DFT results

[r2SCAN+rVV10] C24H24CoN6O4 (P-1): field gradient Vzz (Co) = -15.6 ×10²¹ V/m², field gradient's asymmetry (Co) = 0.58, quadrupole coupling size (Co) = 158 MHz, highest NQR line (Co) = 32.7 MHz
[r2SCAN+rVV10] Bi2CaIr (P4/nmm, No. 129): states at the Fermi level = 0.46 per eV per atom
[DFT-r2SCAN] CsGdMo2O8 (P2/c, No. 13): electrons per atom (filled shells, Cs 5p) = 6.0, band centre from the valence band top (filled shells, Cs 5p) = -5.91 eV, electrons per atom (filled shells, Gd 5d) = 1.1, band centre from the valence band top (filled shells, Gd 5d) = -2.88 eV, electrons per atom (filled shells, Gd 4f) = 7.1, band centre from the valence band top (filled shells, Gd 4f) = -2.12 eV
[r2SCAN+U] As2MnO8Zn2 (P-1, No. 2): formation energy = -1.68 eV/atom
[DFT-HSE06] Ba(PF6)F (P-1): theoretical least direct gap = 8.69 eV, theoretical band gap with spin-orbit coupling = 8.68 eV
[r2SCAN+U] CrF8Li5 (Cmmm, No. 65): mean Bader charge (Li) = 0.92 e, mean Bader charge (Cr) = 2.01 e, mean Bader charge (F) = -0.82 e
[DFT-r2SCAN] BaMg4Zn4 (P4_2/nmc, No. 137): states at the Fermi level per eV per atom of its element (Ba 5d) = 1.13, states at the Fermi level per eV per atom of its element (Zn 3d) = 0.005
[DFT-r2SCAN] Co3Ga (Pmmn, No. 59): volume = 11.4 Å³/atom
[DFT-r2SCAN] Ir5Ru3 (I-4m2, No. 119): reflectance (450 nm) = 74 %, reflectance (550 nm) = 74 %, reflectance (633 nm) = 75 %, reflectance (650 nm) = 75 %
[DFT-HSE06] HgO4Y2 (C2/m, No. 12): theoretical band gap = 3.72 eV
[DFT-r2SCAN] C12A7 electride (C12A7:e-): mean Bader charge (Ca) = 1.59 e, mean Bader charge (Al) = 2.56 e, mean Bader charge (O) = -1.71 e
[DFT-HSE06] AgAuTe (C2/m, No. 12): theoretical band gap = 0.00 eV